Calculated properties

[r2SCAN] Au5Ag (Amm2): orbital-resolved DOS at E_F for Ag 4d (eV⁻¹ per Ag atom) = 0.041, orbital-resolved DOS at E_F for Au 5d (eV⁻¹ per Au atom) = 0.074
[r2SCAN] Ti2MnTe4 (C2/m): electronic density of states at the Fermi level N(E_F) = 0.24 per eV per atom
[r2SCAN] Zn4CuPt5 (P4/mmm): volume = 14.0 Å^3/atom
[r2SCAN] orthorhombic potassium magnesium trichloride: mean Bader charge on potassium atoms = 0.88 e, mean Bader charge on magnesium atoms = 1.75 e, mean Bader charge on chlorine atoms = -0.88 e
[r2SCAN+rVV10] B2 thallous bromide: m_e* = 0.22 m0; vs experimental value: electron mass 0.5 m_e (cubic, polaron)
[r2SCAN] Al7CdBa2 (P-4m2): ħω_p (intraband, unscreened) = 3.57 eV, lowest bare plasma energy over all polarisations = 1.61 eV, first (lowest) plasmon energy = 11.53 eV, total solar absorptance of an opaque surface = 41 %, T_vis of a 10 nm film = 14 %, bandwidth of hyperbolic dispersion = 0.00 eV
[r2SCAN+rVV10] SrAg2SnSeS3 (P1): elastic tensor component C44 = 18.2 GPa, elastic tensor component C55 = 17.1 GPa, elastic tensor component C66 = 15.6 GPa, elastic tensor component C14 = -5.6 GPa, elastic tensor component C15 = 6.7 GPa, elastic tensor component C16 = -4.7 GPa
[r2SCAN shifted to the HSE06 gap] Bi2Ba2Si4O13 (C2/c): refractive index at 589 nm nearly normal to the bc plane = 1.86, refractive index (589 nm, 4° from c) = 1.89, refractive index along the b axis at 589 nm = 1.89
[r2SCAN+rVV10] Rb5NdO4 (Pmmn): ΔH_f = -1.78 eV per atom
[r2SCAN] LaTaN3 (C2/m): minimum N–N interatomic distance = 1.49 Å, closest Ta–N contact distance = 1.89 Å, closest La–N contact distance = 2.54 Å
[r2SCAN] Zn3NbZr4 (P4/mmm): R(450 nm) = 53 %, R(550 nm) = 54 %, R(633 nm) = 53 %, R(650 nm) = 52 %
[r2SCAN] Mg9LaBa2 (R-3m): absolute value of the nuclear quadrupole coupling constant of lanthanum = 9.74 MHz, position of the highest-frequency peak in the lanthanum NQR spectrum = 2.09 MHz
[HSE06] K2Pb2Se2S (C2/m): computed VBM–CBM gap = 1.25 eV
[r2SCAN] bismuth scandium oxide (BiScO3) (Pnma): effective electron mass in the a direction = 0.48 m0, electron mass parallel to the b-axis = 0.63 m0, c-axis electron effective mass = 1.1 m0
[r2SCAN] yttrium monoaluminate (YAlO3) (Pnma): elastic tensor component C44 = 147 GPa, elastic tensor component C55 = 106 GPa, elastic tensor component C66 = 170 GPa
[r2SCAN+rVV10] wurtzite mercuric sulfide (P63mc): orbital-resolved DOS at E_F for Hg 5d (eV⁻¹ per Hg atom) = 0.001, orbital-resolved DOS at E_F for S 3p (eV⁻¹ per S atom) = 0.005